{"compound": "GaInSe₃", "space_group": "R3m", "method": "PET-OMat-S+D3(BJ) (machine-learned potential)", "formation energy [eV per atom]": -0.52}
{"compound": "HfZr2TiO8", "space_group": "I-4", "method": "MACE-MPA-0+D3(BJ) (machine-learned potential)", "formation energy [eV per atom]": -3.53}
{"compound": "ZnLi₅", "space_group": "P6̄2m", "method": "PET-MAD-S 1.6 (machine-learned potential)", "formation energy [eV per atom]": -0.06}
{"compound": "CoTiSi", "space_group": "Pnma", "method": "PBE", "formation energy [eV per atom]": -0.81}
{"compound": "LiPN2", "space_group": "I-42d", "method": "LDA", "remark": "doubtful: it includes the strain energy of another functional's geometry", "formation energy [eV per atom]": -1.18}
{"compound": "Sr₄Sb₄BiP₃", "space_group": "I4mm", "method": "r²SCAN", "formation energy [eV per atom]": -0.72}
{"compound": "MgLi₂", "space_group": "Cmcm", "method": "PBE+D3(BJ)", "remark": "doubtful: it includes the strain energy of another functional's geometry", "formation energy [eV per atom]": -0.06}
{"compound": "ordered Mg₀.₄Cd₀.₂Zn₀.₄O", "space_group": "Cm", "method": "PBEsol", "formation energy [eV per atom]": -1.87}
{"compound": "Sc₄YN₅", "space_group": "Immm", "method": "PBE", "formation energy [eV per atom]": -1.84}
{"compound": "TaTiGe₂", "space_group": "Amm2", "method": "PBE", "formation energy [eV per atom]": -0.30}
{"compound": "NbHfS₄", "space_group": "P2/m", "system": "two-dimensional crystal, 1-layer slab", "method": "PBE+D3(BJ)", "formation energy [eV per atom]": -1.27}
{"compound": "D022 Pd₃Nb", "method": "PBEsol", "formation energy [eV per atom]": -0.47}